{"compound": "α-cristobalite SiO2(101) with 4.9 single silanols per nm²", "system": "band of the symmetric Ge-O stretch of OH bonded to Ge (one mode per cell) at the reacting site before the step Ge-O-H* + Hf(NMe2)4 → Ge-O-Hf(NMe2)3* + HNMe2 (earlier: GeCl4 binds at O-H and loses Cl as HCl, then H2O replaces the grafted group's Cl with OH, releasing HCl (three times)), 1.6 nm² cell", "method": "DFT-PBEsol", "remark": "not checked against measurements; less sure, as it couples to atoms that were held", "infrared intensity (per cell, field normal to the surface) [km/mol]": 4.3}
{"compound": "Ru(0001) covered by a quarter monolayer of hcp-hollow O in a (2×2) structure", "system": "band of the C-H stretch of CH2 bonded to C and Ru (the lower in wavenumber of 2 such; one mode per cell) at the reacting site after the step Pt(MeCp)Me3 → C9H15Pt* + H* (Pt(MeCp)Me3 dissociates at a C-H bond of the ring's methyl), 1.0 nm² cell", "method": "rev-vdW-DF2", "remark": "not checked against measurements; the product may have lower forms", "infrared intensity (per cell, field normal to the surface) [km/mol]": 0.1}
{"compound": "hydroxylated monoclinic HfO2(-111), with 2.3 terminal OH and 2.3 bridging OH per nm²", "system": "band of the Hf-O stretch of O bonded to three Hf and Mo (mixed with the Hf-O stretch of O bonded to Hf and Mo; Mo-O stretch of O bonded to three Hf and Mo; one mode per cell) at the reacting site before the step O-H* + O-MoO2Cl* → (O)2MoO2* + HCl (earlier: MoO2Cl2 binds at O-H and loses Cl as HCl), 1.3 nm² cell", "method": "rev-vdW-DF2", "remark": "not checked against measurements; other bonds also changed, which the equation doesn't show; less sure, as it couples to atoms that were held", "infrared intensity (per cell, field normal to the surface) [km/mol]": 0.5}
{"compound": "β-Si₃N₄(101̄0) with 4.5 NH₂/nm² and 4.5 NH/nm²", "system": "band of the Si-N stretch of NH2 bonded to Si (2 modes per cell) at the reacting site after the step N-H* + Hf(NMe2)4 → N-Hf(NMe2)3* + HNMe2, 1.3 nm² cell", "method": "DFT-PBEsol", "remark": "not checked against measurements; the product may have lower forms", "infrared intensity (per cell, field normal to the surface) [km/mol]": 36}
{"compound": "hydroxylated (0001) surface of hexagonal La₂O₃ with 10.0 OH groups per square nanometer", "system": "band of the symmetric La-O stretch of OH bonded to Hf and two La (mixed with the antisymmetric La-O stretch of O bonded to Hf and three La; skeletal bend at Hf bonded to two Cl and four O; one mode per cell) at the reacting site after the step O-HfCl3* + H2O → O-HfCl2(OH)* + HCl (earlier: HfCl4 binds at O-H and loses Cl as HCl), 1.2 nm² cell", "method": "rev-vdW-DF2", "remark": "not checked against measurements; one of several forms of this termination; the product may have lower forms; less sure, as it couples to atoms that were held", "infrared intensity (per cell, field normal to the surface) [km/mol]": 13}
{"compound": "otherwise H-passivated Si(001)-(2×1) surface", "system": "band of the Si-C stretch of CH3 bonded to Si (one mode per cell) at the reacting site after the step SiH3CH3(g) → SiH3* + CH3* (at the two atoms of one dimer (bare Si and bare Ge)), 2.4 nm² cell", "method": "rev-vdW-DF2", "remark": "not checked against measurements; the product may have lower forms", "infrared intensity (per cell, field normal to the surface) [km/mol]": 2.6}
{"compound": "amorphous InGaZnO4 with 6.9 OH per nm²", "system": "band of the bend of OH bonded to Hf and In (the lower in wavenumber of 2 such; one mode per cell) at the reacting site after the step O-HfCl3* + H2O → O-HfCl2(OH)* + HCl (earlier: HfCl4 binds at O-H and loses Cl as HCl), 1.2 nm² cell", "method": "rev-vdW-DF2", "remark": "not checked against measurements; one small patch, and a learned potential made the glass; other bonds also changed, which the equation doesn't show; the product may have lower forms; less sure, as it couples to atoms that were held", "infrared intensity (per cell, field normal to the surface) [km/mol]": 3.5}